DFT results

formula	space group	system	theory	remark	result
cuprite (Cu2O)	-	sodium replacing copper adjacent to zinc replacing copper, charge -1, atom: Na with 4 O at 2.16 to 2.48 Å, part of the defect	PBEsol ΔSCF on r2SCAN geometries	such values missed their lab check, which had only other elements	Na 1s core-level binding energy shift relative to substitutional Na on the Cu site in charge state 0 -0.63 eV
α-SnO	P4/nmm	sodium replacing tin adjacent to yttrium replacing tin, charge 0, atom: Na with 4 O at 2.30 to 2.35 Å, part of the defect	PBEsol ΔSCF on r2SCAN geometries	such values missed their lab check, which had only other elements	Na 1s core-level binding energy shift relative to substitutional Na on the Sn site in charge state -1 0.29 eV